DFT results

K₂NaAgO₂ in P4̄m2 by MACE-MPA-0 (machine-learned potential) => alloy formation enthalpy from the P4/nmm parent compounds KNaO and KAgO 1.140 meV per atom